Calculated properties

1. Kr + Zr system (two neutral atoms in free space), lowest-lying state found, unrestricted orbitals: scalar-relativistic PBE0 (remark: unlike r2SCAN's) number of excess majority-spin electrons at a distance of 1.3 Å 2, number of excess majority-spin electrons at a distance of 1.4 Å 2, number of excess majority-spin electrons at a distance of 1.5 Å 2, number of excess majority-spin electrons at a distance of 1.6 Å 2
2. SiC in P63mc, H_i at the 30° C-core Shockley partial in the basal plane, 4H polytype, Burgers vector 1/3⟨1-100⟩, line along ⟨11-20⟩, glide plane (0001), core structure: glide set, with its core atoms paired along the line, one defect per 12.3 Å of line: dielectric-dependent r2SCAN hybrid on r2SCAN geometries (remark: the same calculation in r2SCAN missed its lab check in Si; the core shifts or is rebuilt, so it depends on the defects' spacing) segregation energy from the bulk (charge state +1) to the dislocation core (charge state 0), Fermi level at mid-gap, sign chosen so that positive means attraction 2.89 eV
3. an As dangling bond (backed by one Al, one Ga and one In) with added OH near the interface of Al2O3 on As-terminated In0.5Ga0.5As(001), 0.8 Å into the In0.5Ga0.5As from interface 2, the lower As-terminated (001) face of In0.5Ga0.5As against Al2O3: HISS (remark: one site in one model; a lower structure may be missing; the passivant also bonds to other atoms; the passivant doesn't stay bonded at the defect; the defect moves or rebonds away from this site; a nearby site is lower; a lower state of another sort isn't counted; the same calculation in HSE06 missed its lab check) 0/-1 trap level above the In0.5Ga0.5As valence band edge 0.24 eV
4. CHCHCCH* + O* → CHCCHC* + OH* on Ir(211): r2SCAN+rVV10//rev-vdW-DF2 (remark: the same calculation in rev-vdW-DF2 missed its lab check) activation energy relative to the separately adsorbed reactants 1.46 eV
5. reaction 2 Al(CH3CH(CH2)CH3)3(g) + Cu(acac)2(g) → CuAl2(s) + 2 Hacac(g) + 6 CH3C(CH2)CH3(g) + 2 H2(g), Hacac: acetylacetone (enol), acac: acetylacetonate: ωB97M-V with measured sublimation enthalpies and rev-vdW-DF2's formation energy of the solid (remark: this method missed its lab check) ΔrH(298 K) 2.83 eV
6. the gas-phase dissociation CHFClBr⁺ → CHFBr + Cl⁺: ωB97M-V//ωB97X-D3(BJ) (remark: not checked against measurements) dissociation energy at 0 K 5.78 eV
7. amorphous In-Ga-Zn-O (In:Ga:Zn = 1:3:2), O atom (bonded to 2 Ga and 1 Zn at 1.84 to 1.92 Å) (the lower in coupling of 2 such), pristine structure from quench run 5: r2SCAN with semicore states (remark: such values missed their lab check; a learned potential made the glass) C_Q(¹⁷O) 4.78 MHz
8. cuprite (Cu2O), interstitial Si: G₀W₀@r2SCAN + r2SCAN relaxation energies (remark: a lower state may be missing; spin-orbit coupling matters here, and is left out; the carriers probably lie mostly on the host's atoms; not converged with the cell's size; not checked against measurements) transition level ε(0/1-) measured from the VBM 1.18 eV
9. Mo(NMe2)4 adsorbed on amorphous SiO2 with 4.1 Si-CH3 per nm², 0.69 intact molecules per nm²: rev-vdW-DF2//r2SCAN+rVV10 (remark: not checked against measurements; one small patch, and a learned potential made the glass) adsorption energy, defined as E(adsorbate/surface) − E(surface) − E(free adsorbate) -0.60 eV
10. amorphous In-Ga-Zn-O (In:Ga:Zn = 1:1:2), Ga atom (neighbours O at 1.88, 1.89, 1.91 and 2.00 Å; nearest metal Zn at 2.77 Å; 1.77 Å from the defect) with the most spin in its sphere at an O vacancy (charge +1; the missing O was bonded to 2 In and 1 Ga; nearest metals Ga at 1.8 Å, In at 2.2 Å, In at 2.2 Å, Ga at 3.3 Å and Ga at 3.5 Å): DFT-r2SCAN (remark: not checked against measurements; a learned potential made the glass; it may ionize in a larger cell; this method's Ga and In couplings were 30 to 70% too small in two measured radicals; the isotropic part lacks core polarization; this form is never the stable one in HSE06) A_iso(⁶⁹Ga) 725 MHz, smallest-magnitude principal value of the ⁶⁹Ga hyperfine tensor 690 MHz, intermediate-magnitude principal value of the ⁶⁹Ga hyperfine tensor 691 MHz, ⁶⁹Ga hyperfine coupling Azz (largest-magnitude principal value) 792 MHz
11. gas-phase reaction SiF3(OSiH3) → SiF3 + OSiH3: a collision-limit estimate on PBE0-D3(BJ) (remark: not checked against measurements) log10 of an upper bound on the high-pressure rate constant in s⁻¹ at 200 °C -45.0, log10 of an upper bound on the high-pressure rate constant in s⁻¹ at 300 °C -33.9, log10 of an upper bound on the high-pressure rate constant in s⁻¹ at 400 °C -26.1
12. polar o-phase (Pca21) ZrO2 (111) film with 5 layers of metal ions and vacuum on both sides, in-plane variable-cell relaxation, area A taken as cut, bare surfaces, polar axis ∥ [001]: r2SCAN+rVV10 (remark: not checked against measurements) mean cation q_Bader (cation layer 1 from the +P face) 2.64 e, mean cation q_Bader (cation layer 2 from the +P face) 2.68 e, mean cation q_Bader (cation layer 3 from the +P face) 2.68 e, mean cation q_Bader (cation layer 4 from the +P face) 2.68 e, mean cation q_Bader (cation layer 5 from the +P face) 2.65 e
13. surface reaction NHN_ads → NH_ads + N_ads on single-crystal Cu(111): harmonic transition-state theory on r2SCAN+rVV10//rev-vdW-DF2 (remark: the same calculation in rev-vdW-DF2 missed its lab check on barriers) lg(k_fwd/s⁻¹) at 200 °C 1.2, lg(k_fwd/s⁻¹) at 300 °C 3.1, lg(k_fwd/s⁻¹) at 400 °C 4.4, log10(k_rev/s⁻¹) at 300 °C, per site at unit coverages 0.9
14. thermal ALD cycle NiCl2 → purge → Si3H8 → purge for NiSi on the Ni/Si-terminated (111) surface of NiSi, doses: 10 Pa for 2 s then 100 Pa for 10 s, with 5 s purges: a mean-field microkinetic model on r2SCAN+rVV10//rev-vdW-DF2 (worse than guessing on published processes) (remark: this model missed its lab check; growth from the precursor alone may be false; some by-products' volatility is assumed; no growth of NiSi, with solid NiCl2 favoured; that may be false, as this functional puts deposition too far uphill) net Ni GPC at 100 °C 0.016 atoms/nm², net Si GPC at 100 °C 0.0081 atoms/nm²
15. the 180° domain wall on (010) in polar orthorhombic (Pca21) HfO2, with the tetragonal pattern reversed and the polar layers shifted by half a cell, at +1% biaxial strain across the polar axis: r2SCAN+rVV10 mean Hf bond length in the bulk-like region of a domain 2.153 Å, d_mean(Hf) at the domain wall 2.153 Å, mean Hf bond length at the transition state for domain-wall motion 2.157 Å
16. Gd-substituted Al0.67Sc0.33N in the layered hexagonal phase, kept flat, with Gd at 8.33% cation-site occupancy, 0 GPa, Al28Sc16Gd4N48 quasirandom supercell, single configuration: DFT (LDA) (remark: not checked against measurements) a-axis lattice constant 3.467 Å, c-axis length 4.337 Å
17. rutile phase of TiO2, (100) film strained 50% of the way to the lattice of RuO2, space group Pnn2: r2SCAN+rVV10 (remark: not checked against measurements) O character of the VBM 0.99, Ti-projected weight of the conduction band edge 0.96
18. InGaZnO4 (amorphous, quench rate = 270 K/ps), Ga atom (bonded to 4 O; 3.17 Å from the defect) at interstitial H (charge -1; as a hydroxyl; nearest metals Ga at 2.4 Å, In at 2.5 Å, Zn at 2.6 Å, In at 2.7 Å and Zn at 2.7 Å): DFT-r2SCAN (remark: such values missed their lab check; a learned potential made the glass; it may ionize in a larger cell; metals trap two of the electrons, and in HSE06 such forms are almost never as stable as charge +1; includes a lasting rearrangement of the glass) ⁷¹Ga quadrupole coupling constant (C_Q) 20.9 MHz, ηQ 0.40
19. one Ru atom on free-standing graphene with a Stone-Wales defect, at the transition state for passing through: r2SCAN+rVV10 out-of-plane distance from the center plane of the sheet 0.66 Å, Bader effective charge of Ru, positive for electron loss 0.79 e, Hirshfeld spin population of Ru, N↑ − N↓ 1.13 μB, net magnetic moment (spin) 2 μB, shortest ruthenium–carbon distance 1.88 Å, energy penalty for distorting the sheet 8.30 eV
20. gas-phase reaction AlCl2(OiPr) → AlHCl2 + Me2CO: ωB97M(2)//PBE0-D3(BJ) (remark: not checked against measurements; the saddle lies below the separated products) single-step barrier height in enthalpy at 298 K 121.8 kJ/mol
21. loss of Cl⁻ from TeCl(NCO) on gas-phase electron attachment to leave neutral Te(NCO): PBE0-D3(BJ)//ωB97X-D3(BJ) (remark: not checked against measurements) reaction threshold energy from thermochemistry at 0 K -0.94 eV
22. bare (100) face of TiN, Cl atom (bonded to Ti, and to Ti of the surface; one of 4 alike) of intact adsorbed TiCl4, 0.86 nm⁻² coverage: r2SCAN ΔSCF on r2SCAN+rVV10 geometries (remark: its lab check passed, but had no case like this) Cl 2p3/2 core-level binding energy relative to EF (calibrated against one experimental peak) 199.18 eV
23. the reaction CH3CHCH* → CH3CCH* + H* on Si-terminated hexagonal MoSi2(10-11): RPBE//rev-vdW-DF2 barrier height from the adsorbed reactant to the transition state 0.88 eV
24. the reaction 4/3 AlH3(N(CH3)3)(g) + RuCl4(g) → Ru(s) + 4/3 AlCl3(g) + 4/3 N(CH3)3(g) + 2 H2(g): rev-vdW-DF2 (remark: this method missed its lab check, putting depositions too far uphill) reaction energy without zero-point or thermal corrections -5.90 eV, reaction free energy at 200 °C with each gas at 1 bar -7.28 eV, reaction free energy at 300 °C with each gas at 1 bar -7.55 eV, reaction free energy at 400 °C with each gas at 1 bar -7.82 eV